Task: estimate the r²SCAN with a full core hole result for an O atom (neighbours Ga at 1.87 Å (which has 4 O), In at 2.17 Å (5 O), In at 2.20 Å (5 O), Zn at 2.36 Å (4 O)) in melt-quenched amorphous InGaZnO4 (quench rate 3 K/ps) (quenched, defect-free, sample ID 3, 1 eV broadening applied, energy calibrant: measured ZnO peak) (remark: such values missed their lab check; a learned potential made the glass).
Answer: O K-edge XANES onset energy at σ = 0.25 Mb 531.99 eV, centroid energy of the O K-edge absorption spectrum between 528 and 548 eV 538.37 eV, O K-edge NEXAFS peak position (1st of 3) 533.9 eV, energy position of oxygen K-edge XANES peak 2 of 3 538.6 eV and O K-edge XAS peak energy E_peak (3rd of 3) 544.9 eV